{"formula": "atomic I coadsorbed with acetylacetonate on Ir(111) (acac preadsorbed at 3.1 per nm²)", "case": "1.61 nm² cell, acac: acetylacetonate", "xc": "rev-vdW-DF2", "remark": "this method missed its lab check on clean surfaces; the layer has a lower arrangement that the search missed; the search may have missed a lower arrangement of the layer", "adsorption energy (negative if bound) [eV]": -2.65}
{"formula": "W(CO)6 adsorbed on Si(100)-(2×1), with one F on each dimer atom", "case": "coverage 0.85 per nm², intact", "xc": "HSE06-D3//r²SCAN+rVV10", "remark": "not checked against measurements", "adsorption energy (negative if bound) [eV]": -0.67}
{"formula": "NH₂ on unpassivated, bare Ru(101̄0)", "case": "undissociated, 1.09 molecules/nm²", "xc": "r²SCAN+rVV10", "remark": "this method missed its lab check", "adsorption energy (negative if bound) [eV]": -3.63}
{"formula": "acetic acid adsorbed on α-cristobalite SiO2(101) with 4.9 Cl per nm²", "case": "coverage 0.61 per nm², intact", "xc": "r²SCAN+rVV10", "remark": "not checked against measurements", "adsorption energy (negative if bound) [eV]": -0.46}
{"formula": "adsorbed Ru(EtCp)2 on an adsorbate-free Al(111) surface", "case": "undissociated, 0.91 molecules/nm²", "xc": "r²SCAN+rVV10", "remark": "this method missed its lab check", "adsorption energy (negative if bound) [eV]": -0.72}
{"formula": "PF3 adsorbed on Mo/Si-terminated tetragonal MoSi2(110)", "xc": "rev-vdW-DF2", "remark": "this method missed its lab check", "adsorption energy (negative if bound) [eV]": -1.75, "formation energy (against HF(g), PH3(g) and H2(g)) [eV]": -3.15}
{"formula": "HCl adsorbed on the Si-terminated CoSi₂(111) surface pre-covered by 10.8 H nm⁻²", "case": "slab cell with a surface area of 1.12 nm²", "xc": "optB88-vdW//rev-vdW-DF2", "remark": "the same calculation in rev-vdW-DF2 missed its lab check on clean surfaces", "adsorption energy (negative if bound) [eV]": -0.29, "change in adsorption energy from the clean surface (positive if weaker) [eV]": -0.04}
{"formula": "TSA adsorbed on bare AlN(101̄0)", "case": "undissociated, 1.08 molecules/nm²", "xc": "HSE06-D3//r²SCAN+rVV10", "remark": "not checked against measurements; at best metastable, as a reacted form is lower in r2SCAN+rVV10", "adsorption energy (negative if bound) [eV]": -1.60}
{"formula": "PtF₆ on Si-terminated PtSi(011) (cell axes b < a < c) pre-covered with 2.5 H/nm²", "case": "slab cell with a surface area of 1.58 nm²", "xc": "RPBE//rev-vdW-DF2", "remark": "the same calculation in rev-vdW-DF2 missed its lab check on clean surfaces; it may split as it lands", "adsorption energy (negative if bound) [eV]": -5.62}
{"formula": "OCHCHCO* on Rh(100)", "xc": "optB88-vdW//rev-vdW-DF2", "remark": "the same calculation in rev-vdW-DF2 missed its lab check", "adsorption energy (negative if bound) [eV]": -2.85, "formation energy (against H2O(g), CH4(g) and H2(g)) [eV]": 2.99}
{"formula": "Sn(NMe2)4 adsorbed on bare GaN(10-10)", "case": "undissociated, 1.01 molecules/nm²", "xc": "RPBE-D3//r²SCAN+rVV10", "remark": "not checked against measurements", "adsorption energy (negative if bound) [eV]": -4.13}
{"formula": "Si2H6 adsorbed on Mo(321) precovered with 3.6 N(CH3)2 per nm²", "case": "1.11 nm² cell", "xc": "rev-vdW-DF2", "remark": "this method missed its lab check on clean surfaces; an adsorbed state may be short-lived; only a state on top of the layer, and a chemisorbed one may have been missed; it may split as it lands", "adsorption energy (negative if bound) [eV]": -0.28}